Relaxed structures from a DFT study of an Al vacancy near the interface of Si3N4 on the polar faces of Al0.25Ga0.75N

They can include metastable forms and reference structures, such as a clean host or a free molecule. Learned potentials proposed many of the starting structures, and made any amorphous part.

A periodic cell (Al39Ga110H42N292Si100, charge -1, net moment 2 μB), relaxed in HSE06:
583
Lattice="11.0371 11.4701 0 -11.9201 11.4701 0 -0.3003 -0.2072 23.7841" pbc="T T T"
H -4.166 10.322 0.022
H 7.305 10.3 0.021
N 0.032 6.633 0.506
N -1.715 12.671 0.474
N 9.759 12.674 0.469
N -0.401 18.105 0.533
N -2.304 4.413 0.674
N -2.746 15.883 0.677
N -5.823 16.486 0.742
N 0.748 3.529 0.82
N 2.134 8.922 0.806
N -0.909 9.683 0.833
N -7.17 11.08 0.768
N 4.311 11.086 0.768
N -4.921 13.449 0.799
N 6.554 13.454 0.798
N -8.077 14.188 0.814
N 3.393 14.189 0.83
N 0.313 14.996 0.835
N 5.648 16.5 0.763
N 1.683 20.375 0.848
N -1.354 21.154 0.829
N -3.172 7.375 0.916
N -6.233 8.045 0.915
N 5.242 8.065 0.865
N -3.62 18.842 0.927
N 3.11 5.821 0.956
N -4 10.422 1.01
N 7.476 10.418 1.007
N -10.278 11.893 0.963
N 1.201 11.893 0.956
N 2.659 17.281 0.962
Ga -3.173 13.975 1.249
Ga 8.305 13.97 1.243
Ga 1.797 7.066 1.309
Ga -1.335 7.859 1.335
Al -2.219 10.972 1.326
Al 9.252 10.969 1.321
Ga -1.788 19.33 1.339
Al 0.409 1.686 1.356
Ga 2.593 4.118 1.424
Ga -0.52 4.878 1.385
Ga -3.644 5.577 1.441
Al 0.851 10.193 1.422
Ga -5.376 11.748 1.427
Ga 6.106 11.743 1.421
Ga -8.55 12.377 1.438
Ga 2.929 12.365 1.438
Al -0.031 13.152 1.358
Ga -6.224 14.672 1.395
Ga 5.249 14.662 1.398
Ga -0.971 16.345 1.396
Ga 1.345 18.525 1.377
Al 0.399 21.666 1.429
Al 4.785 6.29 1.501
Ga -4.489 8.634 1.545
Ga -7.577 9.335 1.497
Ga 3.911 9.326 1.49
Ga 2.14 15.568 1.458
Ga -4.102 17.044 1.462
Al 4.322 17.742 1.455
Ga 6.968 8.622 1.561
N 1.483 7.345 3.222
N -2.244 10.936 3.241
N 9.238 10.946 3.235
N 0.344 1.744 3.272
N -2.686 2.519 3.254
N 2.493 3.727 3.296
N -0.524 4.846 3.304
N 5.105 6.412 3.27
N -1.403 7.848 3.296
N 0.865 10.095 3.332
N -0.076 13.231 3.274
N -3.112 13.979 3.255
N -0.93 16.314 3.308
N -1.81 19.313 3.296
N 0.424 21.548 3.334
N -3.657 5.551 3.365
N -6.651 6.33 3.375
N -7.579 9.317 3.421
N 3.912 9.331 3.415
N -5.385 11.674 3.374
N 6.094 11.687 3.37
N -8.412 12.406 3.385
N 3.061 12.429 3.385
N -6.238 14.789 3.353
N 5.224 14.796 3.356
N 2.144 15.526 3.405
N -4.029 16.992 3.377
N 1.296 18.585 3.373
N -4.537 8.618 3.453
N 6.985 8.66 3.464
Ga -0.925 9.647 3.935
Ga -10.227 11.92 3.918
Ga 1.253 11.93 3.921
Ga -1.813 12.71 3.945
Ga 9.649 12.707 3.947
Ga -4.908 13.489 3.93
Ga 6.557 13.486 3.929
Al 2.602 17.301 3.921
Ga -1.373 21.117 3.932
Ga 0.739 3.507 4
Ga -2.288 4.287 3.954
Ga -0.084 6.593 4.019
Ga -3.163 7.347 3.983
Al -6.265 8.079 4.016
Al 5.239 8.05 4
Al 2.174 8.901 4.021
Ga -4.019 10.437 3.973
Ga 7.467 10.447 3.975
Ga -7.123 11.133 4.039
Ga 4.359 11.141 4.034
Ga -7.954 14.199 4.016
Ga 3.469 14.226 3.99
Ga 0.373 14.994 3.966
Ga -2.689 15.75 3.958
Al 5.646 16.527 3.976
Al -5.822 16.558 3.958
Ga -0.474 18.08 3.992
Ga -3.6 18.807 3.97
Al 1.699 20.326 3.999
N 2.56 17.313 5.85
N -1.382 1.226 5.9
N 0.761 3.537 5.933
N -2.227 4.302 5.904
N -0.044 6.559 5.95
N -3.148 7.361 5.918
N -6.286 8.128 5.896
N 5.198 8.133 5.891
N -9.312 8.852 5.901
N 2.167 8.855 5.905
N -0.94 9.65 5.886
N -4.052 10.454 5.925
N 7.427 10.462 5.93
N -10.223 11.931 5.894
N 1.257 11.933 5.895
N -1.816 12.695 5.898
N -4.925 13.426 5.904
N 6.548 13.431 5.903
N -8.018 14.213 5.941
N 3.458 14.221 5.933
N 0.34 15.014 5.923
N -2.655 15.764 5.91
N -5.802 16.506 5.857
N 5.667 16.513 5.861
N -0.469 18.028 5.944
N -3.581 18.829 5.914
N -1.382 21.122 5.885
N 2.969 5.834 6.035
N -7.105 11.125 5.99
N 4.372 11.13 5.988
Ga -2.715 2.498 6.516
Ga 2.576 4.077 6.519
Al -0.493 4.803 6.538
Ga -3.605 5.559 6.502
Ga -6.704 6.32 6.517
Ga 4.734 6.304 6.463
Al 1.735 7.075 6.505
Ga -1.367 7.875 6.54
Ga -4.504 8.646 6.508
Ga 6.97 8.638 6.495
Al -7.583 9.364 6.526
Al 3.905 9.353 6.523
Ga -10.646 10.147 6.547
Ga -2.263 10.916 6.545
Ga 9.211 10.914 6.547
Al -5.369 11.686 6.533
Al 6.109 11.682 6.534
Ga -3.154 13.969 6.514
Ga -6.247 14.741 6.533
Ga 5.23 14.728 6.535
Ga 2.132 15.521 6.523
Al -0.933 16.271 6.527
Ga -4.051 17.025 6.489
Al 1.281 18.564 6.491
Ga -1.811 19.341 6.53
Ga 0.387 1.735 6.565
Ga 0.838 10.144 6.551
Ga -8.464 12.436 6.568
Ga 3.017 12.431 6.564
Ga -0.052 13.208 6.559
N -0.49 4.791 8.432
N -3.653 5.553 8.438
N 1.699 7.121 8.411
N 6.949 8.628 8.448
N -7.556 9.326 8.417
N 3.922 9.33 8.418
N -5.381 11.684 8.439
N 6.096 11.688 8.44
N -0.923 16.26 8.424
N -4.086 17.021 8.433
N 1.287 18.564 8.382
N 0.414 1.694 8.535
N -2.721 2.502 8.459
N 2.603 3.981 8.508
N -6.651 6.314 8.477
N 4.843 6.317 8.481
N -1.382 7.913 8.481
N -4.536 8.627 8.453
N -10.632 10.189 8.523
N 0.843 10.199 8.524
N -2.267 10.915 8.498
N 9.213 10.913 8.5
N -8.495 12.463 8.531
N 2.983 12.472 8.528
N -0.023 13.173 8.531
N -3.16 13.97 8.459
N -6.287 14.751 8.496
N 5.191 14.754 8.494
N 2.173 15.478 8.485
N -1.812 19.38 8.475
Ga -2.28 4.31 9.033
Ga 3.023 5.815 9.038
Ga -0.044 6.607 9.037
Ga -3.168 7.36 9.02
Al -6.257 8.088 9.03
Al 5.224 8.08 9.02
Ga -2.721 15.781 9.026
Al -5.816 16.509 9.043
Ga -0.48 18.073 9.024
Ga -3.609 18.827 9.01
Ga -1.391 1.233 9.111
Ga 0.847 3.511 9.138
Al -5.372 5.032 9.053
Ga -9.325 8.856 9.108
Ga 2.152 8.862 9.115
Ga -4.051 10.409 9.085
Ga 7.426 10.404 9.081
Ga -7.166 11.132 9.065
Ga 4.311 11.129 9.062
Ga -1.831 12.706 9.109
Ga -4.94 13.471 9.09
Ga 6.54 13.467 9.092
Al -8.023 14.225 9.106
Al 3.458 14.227 9.103
Ga 0.404 14.987 9.131
Ga 2.58 17.284 9.09
Ga -0.918 9.694 9.191
Al -10.202 11.922 9.169
Al 1.277 11.926 9.168
Ga -1.361 21.161 9.188
N -5.352 4.999 10.947
N -3.14 7.379 10.929
N -6.268 8.082 10.919
N 5.212 8.088 10.916
N -5.789 16.467 10.944
N -0.459 18.111 10.949
N -3.577 18.849 10.922
N -2.287 4.311 10.958
N 2.961 5.841 11.019
N -0.027 6.64 10.961
N 7.431 10.409 11.049
N -7.212 11.043 11.007
N 4.265 11.048 11.006
N -8.014 14.228 11.01
N 3.461 14.235 11.004
N -2.722 15.781 10.953
N 2.523 17.311 11.039
N -1.412 1.294 11.055
N 0.814 3.493 11.139
N -9.301 8.805 11.078
N 2.177 8.811 11.085
N -4.047 10.408 11.05
N -10.232 11.92 11.095
N 1.246 11.924 11.093
N -1.85 12.764 11.054
N -4.879 13.447 11.064
N 6.596 13.449 11.065
N 0.38 14.967 11.129
N -0.922 9.754 11.213
N -1.363 21.222 11.21
Ga -0.512 4.862 11.529
Ga 4.776 6.269 11.538
Ga -0.952 16.335 11.523
Al -2.694 2.577 11.578
Ga -3.619 5.618 11.584
Ga -6.697 6.27 11.558
Ga -1.384 7.899 11.605
Ga -4.497 8.594 11.566
Ga 6.981 8.592 11.559
Al -7.553 9.263 11.6
Al 3.927 9.263 11.597
Ga -5.454 11.637 11.591
Ga 6.024 11.635 11.591
Al -0.087 13.179 11.646
Al -3.133 14.048 11.575
Ga -6.248 14.699 11.624
Ga 5.227 14.697 11.628
Ga -4.061 17.088 11.577
Ga -1.825 19.368 11.6
Al 0.352 1.706 11.65
Al 1.671 7.068 11.666
Ga 9.13 11.024 11.749
Ga -8.441 12.436 11.706
Ga 3.036 12.435 11.704
Al 1.226 18.541 11.675
Ga 2.605 4.064 11.767
Ga -2.347 11.026 11.752
Ga 2.162 15.527 11.78
Ga -10.538 10.116 11.863
Ga 0.942 10.117 11.866
H 0.229 1.495 13.228
H -0.205 12.984 13.226
H -8.198 12.586 13.293
H 3.274 12.595 13.288
N -2.539 2.944 13.386
N 5.006 6.101 13.445
N 6.975 8.274 13.45
N -5.824 11.491 13.424
N 5.653 11.494 13.425
N -2.976 14.414 13.383
N -0.687 5.198 13.457
N -3.406 5.766 13.499
N -6.472 6.101 13.456
N 1.385 7.156 13.545
N -1.496 7.812 13.498
N -4.506 8.273 13.453
N -1.125 16.668 13.452
N -3.844 17.236 13.494
N 0.945 18.624 13.548
N -1.935 19.281 13.494
N -7.427 8.685 13.555
N 4.052 8.686 13.554
N 2.946 4.279 13.652
N -6.351 14.608 13.732
N 5.128 14.608 13.734
N 2.506 15.748 13.659
N -9.909 9.829 13.815
N 1.569 9.833 13.817
N -2.901 11.475 13.809
N 8.576 11.475 13.809
H -0.022 4.534 13.878
Si -2.329 4.564 13.931
H -7.22 9.618 13.945
H 4.259 9.617 13.945
H -5.382 14.862 13.949
H 6.098 14.862 13.948
Si -2.769 16.034 13.926
H -0.46 16.003 13.874
Si -3.09 7.407 14.008
Si -5.996 7.611 14.042
Si 5.483 7.609 14.034
Si -3.531 18.878 14.004
Si -0.221 6.84 14.111
Si -0.662 18.308 14.112
Si -7.375 16.123 14.207
Si 4.105 16.12 14.216
H 0.448 2.648 14.302
Si 2.377 8.346 14.309
H 0.008 14.12 14.303
Si 1.936 19.815 14.313
H -2.162 10.983 14.36
H 9.315 10.982 14.36
Si -6.316 12.823 14.448
Si -4.525 11.196 14.488
Si 6.953 11.194 14.488
Si 5.165 12.822 14.452
Si -3.08 13.196 14.566
Si 8.398 13.195 14.567
N 0.553 3.387 15.006
N 0.112 14.859 15.008
Si 2.172 3.907 15.117
Si -10.583 10.603 15.11
Si 0.897 10.605 15.112
N -4.66 12.861 15.148
Si 1.73 15.377 15.124
N 6.818 12.86 15.151
N -10.394 12.274 15.376
N 1.084 12.277 15.381
N -0.806 10.655 15.533
N -1.248 22.123 15.531
N -2.278 4.314 15.598
N -2.716 15.788 15.594
N 5.682 7.656 15.748
N -3.022 7.855 15.715
N -8.554 14.215 15.701
N 2.925 14.216 15.708
N -3.462 19.325 15.712
N -1.379 1.838 15.766
N -5.797 7.656 15.753
N -4.895 10.182 15.786
N 6.584 10.182 15.787
N -7.262 11.945 15.766
N 4.217 11.948 15.77
N -1.821 13.31 15.767
N -0.393 6.79 15.864
N -7.226 16.31 15.94
N 4.254 16.309 15.948
N -0.833 18.26 15.865
Si -0.862 3.459 16.022
N -8.677 8.047 16.005
N 2.802 8.049 16.003
Si -1.304 14.931 16.023
Si -0.096 0.81 16.133
Si -0.539 12.281 16.136
Si -8.897 12.654 16.138
Si 2.581 12.655 16.144
H -2.438 5.105 16.205
N 1.939 5.255 16.248
H -2.88 16.577 16.201
Si -4.451 8.593 16.288
Si 7.028 8.591 16.286
N 1.499 16.726 16.252
Si -1.678 7.584 16.746
Si -7.112 7.934 16.745
Si 4.367 7.933 16.741
N -10.199 10.023 16.748
Si -2.12 19.054 16.746
N 1.28 10.025 16.75
Si -6.214 10.871 16.774
Si 5.266 10.87 16.775
Si -7.391 14.82 16.833
Si 4.087 14.82 16.842
H -5.511 13.531 16.919
H 5.966 13.53 16.923
Si 3.433 5.399 17.049
Si 0.485 5.753 17.001
Si 0.044 17.223 17.004
Si 2.991 16.869 17.055
Si -0.812 21.672 17.149
Si -0.369 10.203 17.151
Si -8.974 9.163 17.445
Si 2.506 9.163 17.443
N -7.242 9.58 17.374
N 4.238 9.58 17.373
N -0.415 4.217 17.463
N -0.856 15.687 17.465
N -6.238 13.835 17.571
N 5.242 13.836 17.578
H -4.67 6.054 17.692
H -5.11 17.528 17.694
N -1.185 8.918 17.786
N -9.335 12.83 17.781
N 2.146 12.833 17.788
N -1.626 20.388 17.787
N -0.147 0.318 17.857
N -2.08 6.434 17.941
N 4.046 6.708 17.946
N -0.589 11.788 17.86
N -2.521 17.905 17.941
N -4.404 8.775 18.004
N 7.076 8.774 18.002
N -5.083 11.597 18.029
N 6.397 11.597 18.03
N 3.605 18.178 17.95
N 3.49 4.011 18.053
N 3.049 15.482 18.06
H -9.895 12.095 18.183
H 1.587 12.098 18.191
N 0.599 6.751 18.433
N 0.159 18.22 18.437
H -3.182 13.618 18.536
H 8.299 13.617 18.523
Si -3.551 5.998 18.648
Si -3.991 17.468 18.649
Si -4.118 10.368 18.728
Si 7.363 10.366 18.727
Si -9.246 14.203 18.788
Si 2.229 14.206 18.797
Si -1.42 3.896 18.901
Si -1.86 15.365 18.903
N -1.83 2.214 18.973
Si -6.027 12.758 19.004
Si 5.457 12.757 19.008
N -2.27 13.684 18.977
N -3.126 4.435 19.199
Si -0.912 6.518 19.225
N -9.373 8.848 19.182
N 2.107 8.848 19.181
N -3.565 15.904 19.192
Si -1.354 17.988 19.226
Si -1.117 0.689 19.273
N 8.973 10.678 19.348
Si -1.558 12.159 19.277
N -2.507 10.678 19.351
Si -1.376 9.302 19.485
Si -1.817 20.771 19.486
Si -4.982 8.131 19.566
Si 6.499 8.13 19.567
Si 4.273 6.282 19.665
Si 3.827 17.754 19.67
N 1.306 3.034 19.82
Si 1.6 7.267 19.78
N -6.944 11.404 19.804
N 4.534 11.412 19.806
N 0.857 14.505 19.825
Si 1.157 18.739 19.786
N -0.546 4.982 19.925
N -0.99 16.453 19.929
N -8.094 13.761 19.959
N 3.372 13.769 19.977
N -6.496 16.379 20.01
N 4.977 16.381 20.025
N 2.561 5.864 20.117
N -3.988 6.865 20.095
N -6.589 7.931 20.117
N 4.892 7.931 20.114
N 2.118 17.336 20.125
N -4.423 18.337 20.098
N -1.59 7.779 20.165
N -4.842 9.759 20.168
N 6.637 9.759 20.166
N -5.522 13.958 20.214
N 5.952 13.961 20.222
N -2.026 19.248 20.168
Si -4.378 4.061 20.293
Si -4.812 15.525 20.29
N -0.029 9.893 20.433
Si -9.762 10.066 20.421
Si 1.717 10.067 20.42
N -9.783 11.792 20.352
N 1.694 11.794 20.357
N -0.471 21.364 20.434
Si 1.128 4.661 20.46
Si 0.68 16.132 20.469
Si -6.699 9.745 20.65
Si 4.782 9.748 20.649
Si -8.15 12.203 20.646
Si -7.025 14.843 20.599
Si 4.449 14.842 20.612
Si 3.327 12.206 20.653
Si 1.128 1.602 20.901
H -0.386 10.706 20.949
Si 0.684 13.074 20.906
H -0.827 22.177 20.949
N -0.491 0.939 20.993
N -0.933 12.406 20.998
Si -2.794 7.375 21.315
H 0.147 8.222 21.338
Si -3.23 18.848 21.32
H -0.296 19.693 21.347
N 0.689 7.36 21.385
N 0.251 18.835 21.397
N -8.342 9.891 21.516
N 3.139 9.896 21.514
Si -4.221 10.093 21.767
Si 7.261 10.097 21.765
N -4.138 4.325 22.032
N -3.546 11.746 22.025
N 7.931 11.751 22.015
N -4.569 15.791 22.022
N 0.768 4.829 22.171
N -1.944 6.026 22.196
N -3.285 8.741 22.172
N 8.201 8.75 22.168
N 5.53 10.158 22.246
N -7.417 15.118 22.249
N 0.328 16.301 22.182
N -2.377 17.502 22.211
N -5.951 10.15 22.25
H 7.128 12.297 22.342
N -7.852 12.411 22.321
N 3.625 12.416 22.328
N 4.062 15.117 22.266
Si -1.67 1.257 22.376
N 1.666 2.298 22.387
N -1.378 3.036 22.373
H -6.02 6.14 22.392
H 5.471 6.134 22.372
H -4.348 12.292 22.357
Si -2.108 12.724 22.384
N 1.225 13.77 22.393
N -1.81 14.504 22.382
Si -0.18 6.236 22.477
Si -0.613 17.711 22.497
Si -2.527 4.405 22.685
Si -2.966 15.876 22.691
Si -7.428 10.832 22.804
Si 4.054 10.835 22.806
Si -6.155 16.219 22.787
Si 5.317 16.221 22.794
Si 0.364 3.349 22.885
Si -8.493 13.885 22.885
Si 2.978 13.885 22.895
Si -0.075 14.821 22.897
H 4.975 7.94 23.634
H 1.92 8.742 23.573
H -1.252 9.459 23.595
H 1.449 20.156 23.613
H -1.7 20.929 23.592
H -3.528 7.331 23.691
H -6.503 7.889 23.681
H -3.984 18.79 23.703
